First-principles data

WMo3Te8 (Pmm2); LDA (remark: doubtful); mh* (harmonic average over directions) 1.518 m0
MoSSe, atomically thin sheet, both in-plane lattice constants changed by +3%; WC (remark: doubtful); CBM depth below vacuum 4.12 eV
anatase HfO2 (I41/amd), -1% biaxial strain in the (001) plane; PBE0@PBE; computed band gap 7.10 eV [observed: unstrained HfO2 (amorphous): band gap 5.7 eV (electron energy loss spectroscopy)]
HfN (hafnium mononitride) (Fm-3m, cubic), with the lattice vectors of TiN; MACE-MPA-0 (machine-learned potential) (remark: without LO-TO splitting); maximum zone-center phonon frequency (no LO-TO splitting) 594 1/cm
In3ScO6 (R-3), R-3 order with 50% unlike pairs; SCAN; average electron effective mass 0.28 m0
Ag5Ba2LaTe6 (C2/m, monoclinic); PBEsol; mean first-shell distance ⟨R⟩ for the Te site 2.971 Å
AlGaIn2N4 (P3m1, trigonal), (11-20) biaxial strain, ε = +1.5%; HSE06@PBE; computed Eg^dir 1.326 eV
HfNi5 (F-43m, cubic), at a pressure of 10 GPa; PBE; volume 11.9 Å³/atom